DFT results

At the PET-MAD-S 1.6 (machine-learned potential) level, RhTi3W2 [P4/mmm] shows a volume per atom of 15.5 Å³/atom.